DFT results

Crystal, Case, Theory, Remark, Result
"1,5-cyclooctadiene adsorbed on hydroxylated α-Al2O3(0001), with 15.3 bridging OH per nm²", molecularly adsorbed at 0.73 per nm², r2SCAN+rVV10, not checked against measurements, E_ads (negative for stable adsorption) -0.76 eV
"WF₆ adsorbate on a dried a-SiO₂ slab with strained, exposed Si and 1.4 free OH groups/nm²", molecularly adsorbed at 0.69 per nm², ωB97M-V//r2SCAN+rVV10, "the same calculation in r2SCAN+rVV10 missed its lab check; one small patch, and a learned potential made the glass; the surface is metastable, as it has a lower form; at best metastable, as a reacted form is lower in r2SCAN+rVV10", E_ads (negative for stable adsorption) -0.51 eV
H2 adsorbed on Rh(111) precovered with 3.0 CH2CHCH2 per nm², 1.01 nm² cell, RPBE//rev-vdW-DF2, the same calculation in rev-vdW-DF2 missed its lab check on clean surfaces; an adsorbed state may be short-lived; it may split as it lands, adsorption energy (negative values indicate binding) 0.02 eV; adsorption energy penalty vs. the clean surface (positive = weaker binding) 0.24 eV
CO on O-precovered Mo(110) (6.2 O/nm²), surface cell area 1.12 nm², optB88-vdW//rev-vdW-DF2, the same calculation in rev-vdW-DF2 missed its lab check on clean surfaces, adsorption energy (negative values indicate binding) -1.63 eV; adsorption energy penalty vs. the clean surface (positive = weaker binding) 0.28 eV
"TiCl4 adsorbed on fluorinated monoclinic HfO2(001), with 7.6 bridging F per nm²", "coverage 0.95 per nm², intact", ωB97M-V//r2SCAN+rVV10, "not checked against measurements; one of several forms of this termination; the surface is metastable, as it has a lower form", E_ads (negative for stable adsorption) -2.20 eV
adsorbed Si₂H₆ on a fluorinated monoclinic ZrO₂ (1̄11) surface carrying 18.0 F atoms per nm², molecularly adsorbed at 0.75 per nm², rev-vdW-DF2//r2SCAN+rVV10, "not checked against measurements; the surface is metastable, as it has a lower form", E_ads (negative for stable adsorption) -0.35 eV
HN(CH₃)₂ on a C54 TiSi₂(131) surface terminated by both Si and Ti atoms (indexed with a < b < c), -, r2SCAN+rVV10//rev-vdW-DF2, the same calculation in rev-vdW-DF2 missed its lab check, "adsorption energy (negative values indicate binding) -1.80 eV; formation energy (gas-phase references: CH₄, NH₃, H₂) 0.31 eV"
Al(EtCp)(CH3)2 adsorbed on Al/Co-terminated CoAl(110), -, rev-vdW-DF2, "this method missed its lab check; some starts fell apart, so it may be short-lived", adsorption energy (negative values indicate binding) -2.68 eV; formation energy E_f with respect to solid aluminum and gaseous CH₄ and H₂ 5.52 eV